DFT results

compound & space group & experimental value & method & remark & ΔEf [eV atom⁻¹] \\
\hline
BaTiNb2O8 & C2/m & - & DFT-PBEsol & - & -2.86 \\
PtGeS2Se & #12 & - & optB88-vdW & - & -0.40 \\
Mg4ZrSnO8 & #10 & - & MACE-MPA-0 (machine-learned potential) & - & -2.71 \\
Ni4GaAs3 & #187 & - & PET-OMat-S (machine-learned potential) & - & -0.29 \\
CaMg2Ga2N4 & Cm & - & PBEsol+D3 & - & -1.04 \\
ScPtCd & I4mm & - & hybrid DFT (HSE06) & doubtful: it includes the strain energy of another functional's geometry & -0.92 \\
BaSr3Pd4Ag2 & #5 & - & DFT-PBEsol & - & -0.49 \\
ScInCdAl & #47 & - & revTPSS & doubtful: it includes the strain energy of another functional's geometry & -0.35 \\
LaCuZnGe2 & I-4m2 & - & AM05 & - & -0.54 \\
Ti3Co2Ga3 & #189 & - & r2SCAN+rVV10 & - & -0.49 \\
KRhTe2 & R-3m & - & WC & doubtful: it includes the strain energy of another functional's geometry & -0.62 \\
SrCu3 & #166 & - & hybrid DFT (HSE06) & - & -0.06 \\
Nb4SiGe3Se4 & #121 & - & r2SCAN+D3(BJ) & - & -0.63 \\
Ti2Pd3 & C2/m & - & r2SCAN+D3(BJ) & doubtful: it includes the strain energy of another functional's geometry & -0.60 \\
CuAl2-type Ta2Ni & #140 & - & rVV10 & - & -0.23 \\
Nb4CuGaC2 & #187 & - & DFT-PBEsol & - & -0.44 \\
Zr4Rh4Bi3Sb & #215 & - & optB88-vdW & - & -0.78 \\
Sc2SSe2 & #71 & - & DFT (LDA) & - & -1.94 \\
MgCuCd2Se4 & #121 & - & MACE-MPA-0 (machine-learned potential) & - & -0.63 \\
Sc3LiAl2 & P4/mmm & - & vdW-DF3-opt1 & - & -0.29 \\
Ga2S2Te & #109 & - & DFT (LDA) & - & -0.65 \\
ScMo2B4 & #71 & - & hybrid DFT (HSE06) & - & -0.73 \\
Ti2Ni & #139 & Ti2Ni (Fd-3m): formation enthalpy -20 kcal/mol (298 K) & MACE-MPA-0 (machine-learned potential) & - & -0.30 \\
Ga4NP2As & Cm & - & hybrid DFT (HSE06) & - & -0.36 \\